Computed values

We ran r2SCAN with spin–orbit coupling on free carriers (electrons) in calcium titanium oxide CaTiO₃ (Cmcm) and found that its Seebeck coefficient (1e+18 cm⁻³ doping, 900 K) is -758 uV/K, its Seebeck coefficient (1e+19 cm⁻³ doping, 900 K) is -559 uV/K, its Seebeck coefficient (1e+20 cm⁻³ doping, 900 K) is -363 uV/K and its Seebeck coefficient (1e+21 cm⁻³ doping, 900 K) is -180 uV/K.
We ran r2SCAN+rVV10 on the barium zirconium arsenide Ba₄ZrAs₄ (P4₂/nmc) (at 600 K) and found that its lattice component of thermal conductivity (κl) is 0.72 W/m·K, its κ_lat without phonon-isotope scattering is 0.72 W/m·K, its lattice thermal conductivity at a grain size of 100 nm is 0.60 W/m·K, its lattice thermal diffusivity αL is 0.62 mm²/s, its CV per unit volume is 1.17 MJ/(m³ K) and its heat-capacity-weighted mean anharmonic linewidth relative to frequency (%) is 4.8.